| Crystal | Symmetry | System | Functional | Remark | Result |
|---|---|---|---|---|---|
| interstitial O in amorphous In-Ga-Zn oxide (In:Ga:Zn = 1:3:6) | - | at a site where it rests at charge 0 as a peroxide ion, with O bonded to Zn at 1.92 Å, Zn at 1.95 Å, Zn at 2.24 Å, and O bonded to Zn at 1.98 Å, Zn at 2.10 Å, Fermi level at the conduction band minimum, against ½O2 | HSE06 (relaxed in HSE06) | a learned potential made the glass; not checked against measurements, and a related check on crystals missed; one site in one model; includes a lasting rearrangement of the glass | formation energy (charge -1) 0.51 eV; formation energy (charge -2) -1.05 eV |
| acetylacetone (enol) adsorbed on GaN(0001), with NH2 on three in four of the top Ga atoms and NH3 on the rest | - | not dissociated, surface concentration 0.95E14 cm-2 | ωB97M-V//r²SCAN+rVV10 | not checked against measurements; the slab has an unscreened polarization field | adsorption energy (negative if bound) -0.68 eV |
| alpha-As2Te3 | C2/m | interstitial Ta | HSE06 | this charge state isn't settled | distance from the Ta atom to its nearest neighbour, Te (charge +5) 2.61 Å; distance from the Ta atom to its nearest neighbour, Te (charge +3) 2.54 Å; distance from the Ta atom to its nearest neighbour, As (charge 0) 2.66 Å |
| β-Si3N4(0001) with 6.0 OH and 6.0 NH per nm², carrying the product of O-H* + Ru(EtCp)2 → O-Ru(EtCp)* + EtCpH | - | H2 adsorbed, cell footprint 1.50 nm², gas pressure set to 10 Pa | transition-state theory on r²SCAN+rVV10 | not checked against measurements; includes a rearrangement of the surface; the slab has a lower form | log10 of the equilibrium fractional coverage by the intact molecule, ignoring reactions (250 °C) -6.5 |
| aqueous conversion of [NiF3(OH)(H2O)2]²⁻ (distorted octahedral, triplet) to [NiF3(OH)(H2O)]²⁻ (square pyramidal, triplet) | - | water gained or lost referenced to the liquid | PBE0-D3(BJ)/SMD//B3LYP-D4 with no outer waters | not checked against measurements; a species may have a lower form | standard Gibbs energy change at 25 °C -3.6 kJ/mol |
| gas-phase dissociation AlCl3(thf)⁻ (in loosely held pieces) → AlCl2(thf) + Cl⁻ | - | thf: tetrahydrofuran | ωB97M-V//ωB97X-D3(BJ) | not checked against measurements; the ion is at best metastable; a dipole-bound anion wouldn't show in this basis | dissociation energy at 0 K 1.88 eV |
| Re at the Σ7 (321)[-111] symmetric tilt grain boundary in bcc Mo | - | most stable site, one solute atom per 0.93 nm² | r2SCAN | - | shortest Re-Mo distance from the solute 2.51 Å; Bader charge of the Re solute -0.85 e; Voronoi volume of the Re solute 15.2 Å³ |
| isolated neutral Ge–Br atom pair | - | lowest potential curve found, separated-atom asymptote set to zero | scalar-relativistic PBE0 | not checked against measurements | interaction energy (2 Å apart) -2.658 eV |
| amorphous InGaZnO4 cooled from the melt at 270 K/ps | - | Ga atom (bonded to 4 O at 1.80 to 1.91 Å) (the higher in coupling of 2 such), pristine, quenched model 7 | HSE06 on r²SCAN geometries | such values missed their lab check; a learned potential made the glass | quadrupole coupling C_Q of ⁷¹Ga 25.1 MHz |
| gaseous Cr(acac)2⁻ | - | quartet, anion of: bis(acetylacetonato)chromium | ωB97X-D3(BJ) | - | zero-point energy 6.085 eV |
| rutile TiO2 with 2 Ti replaced by B and 1 oxygen vacancy in a supercell of 16 formula units | - | lowest-energy ordering found, stress-free lattice, symmetry P1, ideal rutile axes chosen so that a ≤ b, single domain, mechanically clamped response at 0 K | PBEsol | the same calculation in r2SCAN+rVV10 missed its lab check; the cell is polar, so this may be a frozen ferroelectric's response; undoped rutile TiO2 comes out much too soft | mean static permittivity 92.0; static permittivity along a 82.1; static permittivity along b 93.6; static permittivity along c 100 |
| trigonal Ta2N (tantalum nitride) | P-31m, #162 | substitutional Ag impurity at the Ta site, chemical-potential range limited by precipitation of the pure elements or by vacancies forming spontaneously, without other compounds as competing phases | optB86b-vdW on r²SCAN geometries | not checked against measurements | solution energy (Ta-rich, Ag from bulk Ag) 3.29 eV; solution energy (N-rich, Ag from bulk Ag) 1.74 eV |